Simulation summary

SiSn(101̄0) (P6₃mc, No. 186), 11.1 Å film with H-terminated surfaces by PBEsol → ionization potential 4.45 eV